Task: estimate the PBEsol on r2SCAN+rVV10 geometries result for a parallel-plate capacitor of wurtzite-type Al0.67Sc0.33N(0001) with both Al(111) plates grounded (8 cation planes thick, ordered alloy with zigzag chains of the rarer cation, fcc Al strained to fit the film, abrupt single-domain model, polarized from bottom to top, with one N vacancy in the layer of cation plane 7 from the bottom, one per 55 Å², neutral cell) (remark: not checked against measurements; an electrode reconstructed).
Answer: VFE (uncorrected, relative to N2 at 0 K) 4.20 eV

Task: estimate the LDA on r2SCAN+rVV10 geometries result for a short-circuited TiN(111)/Al0.67Sc0.33N(0001)/TiN(111) capacitor with a wurtzite film and Ti-terminated electrodes (8 cation planes thick, ordered alloy with zigzag chains of the rarer cation, rock-salt TiN strained to fit the film, abrupt single-domain model, polarized from bottom to top, with one N vacancy in the outermost layer at the bottom interface, one per 55 Å², neutral cell) (remark: not checked against measurements; the electrode is strained by up to 5.6%).
Answer: VFE (uncorrected, relative to N2 at 0 K) 3.56 eV

Task: estimate the LDA on r2SCAN+rVV10 geometries result for a shorted capacitor of wurtzite Al0.67Sc0.33N (0001) between Pt(111) electrodes (8 cation planes thick, ordered alloy with zigzag chains of the rarer cation, fcc Pt strained to fit the film, abrupt single-domain model, polarized from bottom to top, with one N vacancy in the layer of cation plane 6 from the bottom, one per 55 Å², neutral cell) (remark: not checked against measurements).
Answer: VFE (uncorrected, relative to N2 at 0 K) 3.98 eV